Computed values

Within HSE, the point defect W_V in tetragonal zircon BiVO4 (12.5% W doping) is found to have a calculated occupied-unoccupied gap of 2.102 eV, a net spin magnetic moment per cell of 1 μ_B and a max. atomic spin moment ms of 0.770 μ_B. Si substituting for Al (14-fold site) in ScTiNi4Al2 in P4/mmm (1 in 8) was studied in DFT-LDA, where its DOS within ~0.4 eV of EF equals 0.676 states/eV per atom. The neutral point defect v_As in BaScAsO5 in C2/c (supercell of 32 atoms) was studied in N12, where its net spin magnetic moment per cell equals 1 μ_B and its max. atomic spin moment ms equals 0.369 μ_B. A neutral P-on-Pd antisite (4-fold site) in La2Pd3AuP4 in P-4m2 (40-atom cell) was studied in r²SCAN, where its DOS within ~0.4 eV of EF equals 0.354 states/eV per atom. A neutral Si-on-Rh antisite (next to 6 Rh, 2 Si and 4 Ti) in Ti2Rh5Si in Pbam (32-atom cell, from the pure elements) was studied in r²SCAN, where its formation energy equals 0.98 eV. Within HSE, a (010) slab of Ag2Al in Cm (d_slab = 7.3 Å) is found to have an E_vac − EF of 4.27 eV. The point defect Ir_Ti in orthorhombic BaTiO3 (12.5% Ir doping) was studied in HSE, where its calculated occupied-unoccupied gap equals 1.117 eV, its net spin magnetic moment per cell equals 1 μ_B and its max. atomic spin moment ms equals 0.541 μ_B. The (100) surface of V10Mn in C2/m (13.7 Å film) was studied in DFT-LDA, where its DOS within ~0.2 eV of EF equals 1.378 states/eV per atom. Within mBEEF, the neutral point defect Ga_Hf (site 1 of 2) in Hf4GaSnN2 in P-6m2 (supercell of 32 atoms) is found to have a DOS within ~0.4 eV of EF of 0.360 states/eV per atom. Co7Pd4Ni5 in Pmm2 was studied in EAM (force field), where its shear modulus (VRH average) equals 52.66 GPa, its Hill-averaged Young's modulus equals 142.5 GPa and its Poisson's ratio from the Hill-averaged bulk and shear moduli equals 0.353. Within GGA-PBEsol, AuSn5P4 in I4/mmm is found to have a DOS within ~0.2 eV of EF of 0.392 states/eV per atom, a shear modulus (VRH average) of 35.35 GPa, a Hill-averaged Young's modulus of 92.84 GPa, an elastic constant C11 of 128.9 GPa, an elastic constant C12 of 79.86 GPa and an elastic constant C13 of 38.05 GPa. A neutral C vacancy (site 1 of 3) in Ta3Nb2C5 in Immm (50-atom cell) was studied in r²SCAN, where its DOS within ~0.4 eV of EF equals 0.332 states/eV per atom. A (110) slab of LaYAl2 in P4/mmm (d_slab = 5.2 Å) was studied in DFT-LDA, where its DOS within ~0.2 eV of EF equals 0.796 states/eV per atom. The point defect Pd_Cu in AgCuIn4 in Cccm (1 of 6 replaced) was studied in vdW-DF2 (remark: doubtful: it includes the strain energy of another functional's geometry), where its energy of substitution equals -1.11 eV. Within PET-OMat-S (machine-learned potential), BaCa5As6 in Amm2 is found to have a mean atomic volume of 28.6 Å³ per atom. The point defect Y_Sc in ScAl2 in P63/mmc (1 of 12 replaced) was studied in r²SCAN, where its energy of substitution equals -0.01 eV. A (010) slab of Sc2MnFeCGe2 in Cm (d_slab = 7.3 Å) was studied in GGA-PBEsol, where its DOS within ~0.2 eV of EF equals 0.761 states/eV per atom, its spin polarization P close to the Fermi level equals -4.63 % and its max. atomic spin moment ms equals 1.994 μ_B. The point defect Hf_Bi in Ca2BiSbO6 in R3 (1 of 4 replaced) was studied in r2SCAN+rVV10 (remark: doubtful: it includes the strain energy of another functional's geometry), where its energy of substitution equals -5.21 eV. Within GGA-PBEsol, the point defect Cs_K (9-fold site) in K3Ni2F7 in I4/mmm (1 of 6 replaced) (remark: not the ground state) is found to have an energy of substitution of 0.34 eV. Hf substituting for Zr in ZrIrIn5 in P4/mmm (1 in 4) was studied in GGA-PBEsol, where its DOS within ~0.4 eV of EF equals 0.444 states/eV per atom. The point defect Ga_Ti (11-fold site) in omega-phase Ti (1 of 36 replaced) was studied in r²SCAN, where its energy of substitution equals -0.74 eV. A (010) slab of anti-PbCl2-type Rb2Te (d_slab = 11.0 Å) was studied in HSE12s+SOC (remark: doubtful: it includes the strain energy of another functional's geometry), where its surface energy σ equals 0.20 J m-2. Within r²SCAN, the neutral point defect v_Fe in ZrFeCo4 in F-43m (relative to the pure elements, supercell of 24 atoms) is found to have a formation energy of 2.02 eV. Within GGA-PBEsol, the (100) surface of TiPt2Cu in I4/mmm (7.8 Å film) is found to have an E_vac − EF of 4.89 eV. Within HSE, a (100) slab of ordered GaAs0.5Sb0.5 in Pmn21 (d_slab = 4.2 Å) is found to have an ionization energy of 5.42 eV. The (001) surface of Cu4ZrS4 in I-42m (5.3 Å film) was studied in GGA-PBEsol, where its EA equals 4.02 eV. Within HSE, a (010) film of TiNb3Ga2 (about 13 Å thick (on the ordered crystal's own axes), with Zn for the outermost Ga) is found to have a calculated bandgap energy of 0.00 eV. Within CAM-B3LYP, BaCa2ZnSe4 in Cmcm is found to have a calculated width of the largest electronic gap close to EF of 5.455 eV and a calculated occupied-unoccupied gap of 5.455 eV. Zn substituting for Al in K2H2AlOF5 in Cmcm (1 in 4) was studied in HSE, where its calculated width of the largest electronic gap close to EF equals 6.627 eV, its calculated occupied-unoccupied gap equals 1.303 eV, its net spin magnetic moment per cell equals 1 μ_B and its max. atomic spin moment ms equals 0.311 μ_B. half-Heusler LiMgBi in F-43m was studied in PET-OMAD-S (machine-learned potential), where its mean atomic volume equals 25.6 Å³ per atom. Within GGA-PBEsol, In3Ga2AsSb4 in Cm is found to have an enthalpy of formation of -0.11 eV atom⁻¹. Zr4IrGa in P4/mcc was studied in HSE, where its DOS within ~0.4 eV of EF equals 0.957 states/eV per atom.